Simulation summary

When BF3 adsorbed on Si(111), with one CH3 on each top Si atom (coverage 0.87 per nm², intact) is calculated with r²SCAN+rVV10 (remark: at best metastable, as a reacted form is lower in r2SCAN+rVV10), the shortest nonbonded distance from adsorbate B to surface C is 2.90 Å and the largest change in B-F bond length on adsorption is 0.003 Å.